At the PBEsol level, Nb at the Mo position in W2MoSi6 (C222, No. 21) (sublattice concentration 1/4) shows a substitutional energy of -0.33 eV.